DFT results

With DFT-PBE, we obtain for Mg4SnSiO8 (P2/m) (at 3 GPa) a longest distance from Mg to its first shell of neighbours of 2.232 Å and a change in volume of -2.439 %. With DFT-PBEsol, we obtain for ZrHfMgSrO6 (Pmm2) (at 2 GPa) a longest distance from Mg to its first shell of neighbours of 2.076 Å and a change in volume of -1.419 %.